Within r2SCAN+U, AgNiCo3O8 [C2/m, monoclinic] (remark: the magnetic order is undecided) is found to have a net magnetic moment μ of 0.00 μB per atom.
Within DFT-r2SCAN, Cs4MoO4(O2) [C2, monoclinic] is found to have a net magnetic moment μ of 0.00 μB per atom.
Mn3Fe3BP2 [P-62m, hexagonal] was studied in DFT-r2SCAN, where its net magnetic moment μ equals 1.61 μB per atom.
ZrVCo [Pnma, orthorhombic] was studied in DFT-PBEsol, where its net magnetic moment μ equals 0.00 μB per atom.
Within r2SCAN+U+rVV10, Mn4NBr5 [I41/a] is found to have a net magnetic moment μ of 0.00 μB per atom.
La2IrBr2 [P-3m1, trigonal] was studied in r2SCAN+rVV10, where its net magnetic moment μ equals 0.00 μB per atom.
Ba2OTe [P3121, trigonal] was studied in DFT-HSE06, where its net magnetic moment μ equals 0.00 μB per atom.
Within DFT-r2SCAN, NbN [I4/m, tetragonal] is found to have a net magnetic moment μ of 0.00 μB per atom.
Within r2SCAN+rVV10, BaZnSi2Te6 [P1, triclinic] is found to have a net magnetic moment μ of 0.00 μB per atom.
Within r2SCAN+U+rVV10, CoWCl5 [C2221, orthorhombic] is found to have a net magnetic moment μ of 0.00 μB per atom.
Within DFT-r2SCAN, Ce3Ga2B12 [Cmmm, orthorhombic] (remark: the magnetic order is undecided) is found to have a net magnetic moment μ of 0.06 μB per atom.
Within DFT-PBE, Hf3BiN [Pm-3m] is found to have a net magnetic moment μ of 0.00 μB per atom.
TaReTe4 [Pmmn, orthorhombic] was studied in r2SCAN+rVV10, where its net magnetic moment μ equals 0.00 μB per atom.
Rh3Be2Si [P-3m1] was studied in DFT-r2SCAN, where its net magnetic moment μ equals 0.00 μB per atom.
AgPd2SnSe4 [P-3m1, trigonal] was studied in DFT-r2SCAN, where its net magnetic moment μ equals 0.00 μB per atom.
ScFe2Ge2 [I4/mmm, tetragonal] was studied in DFT-r2SCAN, where its net magnetic moment μ equals 1.05 μB per atom.